Ti₃Al₅ intermetallic (Pmmm), -2% uniaxial strain along [100] | DFT (PBE) | N(E) within ~0.2 eV of E_F 0.566 states/eV per atom
Nb3CN2 (C2/m), +2.4% uniaxial strain along [001] | PET-MAD-S 1.6 (machine-learned potential) | average volume per atom 11.1 A^3/atom
Ca₂TiSnO₆ (calcium titanium tin oxide) (P4/mmm) | DFT (PBE) | lowest q = 0 optical phonon frequency ν_opt (minus sign if imaginary) -175.0 1/cm
half-Heusler HfNiSn | DFT (PBE) | m_e* 0.52 m0